## Li6VO5Cl [F-43m]
DFT-r2SCAN results
V–O nearest-neighbor distance: 1.70 angstrom
Li–O nearest-neighbor distance: 1.93 angstrom
Li–Cl nearest-neighbor distance: 2.97 angstrom

## La3NpO7 [P-1]
DFT-r2SCAN results
Np–O nearest-neighbor distance: 2.03 angstrom
La–O nearest-neighbor distance: 2.34 angstrom

## CaRhPtSi2 [I-4m2]
DFT-r2SCAN results
Pt–Si nearest-neighbor distance: 2.42 angstrom
Rh–Si nearest-neighbor distance: 2.42 angstrom
Ca–Si nearest-neighbor distance: 3.13 angstrom

## CaCoAgP [P4/nmm]
DFT-r2SCAN results
Co–P nearest-neighbor distance: 2.21 angstrom
nearest-neighbour Ag–Ag distance: 2.68 angstrom
Ca–P nearest-neighbor distance: 2.99 angstrom

## CeCrBO5 [C2/c]
r2SCAN+U results
B–O nearest-neighbor distance: 1.48 angstrom
Cr–O nearest-neighbor distance: 1.85 angstrom
Ce–O nearest-neighbor distance: 2.11 angstrom

## LiTlPbI4 [P21/m]
r2SCAN+rVV10 results
Li–I nearest-neighbor distance: 2.68 angstrom
Pb–I nearest-neighbor distance: 3.19 angstrom
Tl–I nearest-neighbor distance: 3.36 angstrom

## La6Pd2Ga [Immm]
DFT-r2SCAN results
La–Pd nearest-neighbor distance: 2.86 angstrom
Pd–Ga nearest-neighbor distance: 3.18 angstrom
La–Ga nearest-neighbor distance: 3.26 angstrom

## SrSnWO6 [P-31c]
DFT-r2SCAN results
W–O nearest-neighbor distance: 1.93 angstrom
Sn–O nearest-neighbor distance: 2.06 angstrom
Sr–O nearest-neighbor distance: 2.56 angstrom

## Rb2PuO2Br4 [C2/m]
r2SCAN+U results
Pu–O nearest-neighbor distance: 1.73 angstrom
Pu–Br nearest-neighbor distance: 2.84 angstrom
Rb–Br nearest-neighbor distance: 3.54 angstrom

## Y3Rh4Ge4 [Immm]
DFT-r2SCAN results
Rh–Ge nearest-neighbor distance: 2.52 angstrom
Y–Ge nearest-neighbor distance: 2.93 angstrom

## C19H13Cl2NO2S [P-1]
r2SCAN+rVV10 results
C–H nearest-neighbor distance: 1.08 angstrom
C–O nearest-neighbor distance: 1.20 angstrom
C–N nearest-neighbor distance: 1.38 angstrom
nearest-neighbour C–C distance: 1.39 angstrom
C–Cl nearest-neighbor distance: 1.74 angstrom
C–S nearest-neighbor distance: 1.76 angstrom

## La5Mg4Sn [P4/mmm]
DFT-r2SCAN results
La–Sn nearest-neighbor distance: 3.40 angstrom
La–Mg nearest-neighbor distance: 3.41 angstrom

## Nb5Mo4Rh [P4/mmm]
DFT-r2SCAN results
Nb–Mo nearest-neighbor distance: 2.74 angstrom
Nb–Rh nearest-neighbor distance: 2.79 angstrom

## La2CeNiPt2Sn3 [Amm2]
DFT-r2SCAN results
Ni–Sn nearest-neighbor distance: 2.73 angstrom
Pt–Sn nearest-neighbor distance: 2.96 angstrom
Ce–Pt nearest-neighbor distance: 3.06 angstrom
La–Pt nearest-neighbor distance: 3.10 angstrom

## Rb4RhO4 [I4/m]
DFT-r2SCAN results
Rh–O nearest-neighbor distance: 1.92 angstrom
Rb–O nearest-neighbor distance: 2.71 angstrom

## Y3Sc [P63/mmc]
DFT-r2SCAN results
nearest-neighbour Y–Y distance: 3.49 angstrom
Y–Sc nearest-neighbor distance: 3.50 angstrom

## CeTiF7 [P21]
r2SCAN+U results
Ti–F nearest-neighbor distance: 1.86 angstrom
Ce–F nearest-neighbor distance: 2.28 angstrom

## C14H12Br2O2 [P-1]
r2SCAN+rVV10 results
C–H nearest-neighbor distance: 1.08 angstrom
C–O nearest-neighbor distance: 1.21 angstrom
nearest-neighbour C–C distance: 1.37 angstrom
C–Br nearest-neighbor distance: 1.90 angstrom

## CaNi5As2 [Immm]
DFT-r2SCAN results
Ni–As nearest-neighbor distance: 2.27 angstrom
Ca–As nearest-neighbor distance: 2.92 angstrom

## Cs2TlV3F12 [P-1]
r2SCAN+U results
V–F nearest-neighbor distance: 1.87 angstrom
Tl–F nearest-neighbor distance: 2.76 angstrom
Cs–F nearest-neighbor distance: 2.92 angstrom

## Hf2TiNi2Rh2As4 [Pm]
DFT-r2SCAN results
Ni–As nearest-neighbor distance: 2.33 angstrom
Rh–As nearest-neighbor distance: 2.44 angstrom
Ti–As nearest-neighbor distance: 2.51 angstrom
Hf–As nearest-neighbor distance: 2.75 angstrom

## Ag2PtCl6 [R-3]
r2SCAN+rVV10 results
Pt–Cl nearest-neighbor distance: 2.33 angstrom
Ag–Cl nearest-neighbor distance: 2.59 angstrom

## Ti2Fe3Si4 [Cmce]
DFT-r2SCAN results
Fe–Si nearest-neighbor distance: 2.24 angstrom
Ti–Si nearest-neighbor distance: 2.62 angstrom

## Y2MgPd3 [P-3m1]
DFT-r2SCAN results
Mg–Pd nearest-neighbor distance: 2.80 angstrom
Y–Pd nearest-neighbor distance: 2.88 angstrom

## LaAgZn [C2/m]
DFT-r2SCAN results
nearest-neighbour Zn–Zn distance: 2.64 angstrom
Ag–Zn nearest-neighbor distance: 2.71 angstrom
La–Ag nearest-neighbor distance: 3.18 angstrom

## CrAu6Zn2 [P-1]
DFT-r2SCAN results
Au–Zn nearest-neighbor distance: 2.68 angstrom
Cr–Au nearest-neighbor distance: 2.78 angstrom

## PbPtO4 [C2/m]
r2SCAN+rVV10 results
Pt–O nearest-neighbor distance: 1.99 angstrom
Pb–O nearest-neighbor distance: 2.22 angstrom

## Ca3NpO6 [R-3]
r2SCAN+U results
Np–O nearest-neighbor distance: 2.07 angstrom
Ca–O nearest-neighbor distance: 2.30 angstrom

## FrTe3Se [P-1]
r2SCAN+rVV10 results
Te–Se nearest-neighbor distance: 2.61 angstrom
nearest-neighbour Te–Te distance: 2.78 angstrom
Fr–Se nearest-neighbor distance: 3.68 angstrom

## Sr2LaPt4Ga3 [P-4m2]
DFT-r2SCAN results
Pt–Ga nearest-neighbor distance: 2.53 angstrom
La–Pt nearest-neighbor distance: 2.85 angstrom
Sr–Pt nearest-neighbor distance: 3.31 angstrom

## Zr2Co2Zn [P4/mbm]
DFT-r2SCAN results
nearest-neighbour Co–Co distance: 2.34 angstrom
Zr–Co nearest-neighbor distance: 2.59 angstrom
Co–Zn nearest-neighbor distance: 2.78 angstrom

## Pb2CdRuO6 [P21/c]
DFT-r2SCAN results
Ru–O nearest-neighbor distance: 1.94 angstrom
Cd–O nearest-neighbor distance: 2.28 angstrom
Pb–O nearest-neighbor distance: 2.37 angstrom